First-principles data

Calculations on hexagonal Hf₄AgHgN₂ (P6̄m2, hexagonal) (periodic 1/1 multilayer) with OFR2 yield a N(E) within ~0.4 eV of E_F of 0.421 states/eV per atom.
With DFT-PBEsol, we obtain for orthorhombic AuAlSn (Pmmn, orthorhombic) (periodic 2/2 multilayer) a N(E) within ~0.4 eV of E_F of 0.316 states/eV per atom.
With DFT-r2SCAN, we obtain for orthorhombic Zr₂Mn₂Co₂SnPb (Pmn2₁, orthorhombic) (periodic 2/2 multilayer) a N(E) within ~0.4 eV of E_F of 0.766 states/eV per atom, a spin polarisation of the electronic states near the Fermi level of -68.38 % and a maximum site-projected spin moment of 3.704 μB.
With r²SCAN+D3(BJ), we obtain for NbSeS (P-3m1) (4 + 4 superlattice) a N(E) within ~0.4 eV of E_F of 0.530 states/eV per atom.
With BLYP, we obtain for cubic ZrTiCo₄ (F4̄3m, cubic) a N(E) within ~0.4 eV of E_F of 1.313 states/eV per atom.
With DFT (LDA), we obtain for tetragonal MgCo₂In (P4/mmm, tetragonal) a N(E) within ~0.4 eV of E_F of 1.417 states/eV per atom.
With r²SCAN+rVV10, we obtain for hexagonal Pd₂S (P6₃/mmc, hexagonal) a N(E) within ~0.4 eV of E_F of 0.514 states/eV per atom.
Calculations on YCo3Ni2 (P6/mmm) with MS-B86bl yield a N(E) within ~0.4 eV of E_F of 1.079 states/eV per atom, a spin polarisation of the electronic states near the Fermi level of -66.85 % and a maximum site-projected spin moment of 1.643 μB.
With DFT-PBEsol, we obtain for rhombohedral BaAg₂Ga (R3̄m, rhombohedral) a N(E) within ~0.4 eV of E_F of 0.547 states/eV per atom.
Calculations on rhombohedral In₂Al₂N₃P (R3m, rhombohedral) with DFT-PBEsol yield a N(E) within ~0.4 eV of E_F of 0.190 states/eV per atom.
With DFT-HSE06, we obtain for A15 niobium-germanium a N(E) within ~0.4 eV of E_F of 0.925 states/eV per atom.
Calculations on cubic CdAlPd₂ (Fm3̄m, cubic) with vdW-DF2 yield a N(E) within ~0.4 eV of E_F of 0.354 states/eV per atom.
Calculations on C15 NbCo2 (Fd-3m) with DFT-r2SCAN yield a N(E) within ~0.4 eV of E_F of 1.434 states/eV per atom.
With r²SCAN+D3(BJ), we obtain for rhombohedral Nb₃Ta₂Mo₂ (R3̄m, rhombohedral) a N(E) within ~0.4 eV of E_F of 0.920 states/eV per atom.
With DFT-HSE06, we obtain for anti-ThCr2Si2-type Gd₂BiO₂ a N(E) within ~0.4 eV of E_F of 0.113 states/eV per atom, a spin polarisation of the electronic states near the Fermi level of -1.00 % and a maximum site-projected spin moment of 6.932 μB.
With DFT-PBEsol, we obtain for tetragonal LaCdSi (I4₁md, tetragonal) a N(E) within ~0.4 eV of E_F of 0.624 states/eV per atom.